Cl transport along the (11-22)/[1-100] symmetric tilt grain boundary in hexagonal close-packed Ru by DFT-r2SCAN (remark: this method missed its lab check) -> segregation energy relative to the most stable site in bulk Ru (negative = favourable) -0.90 eV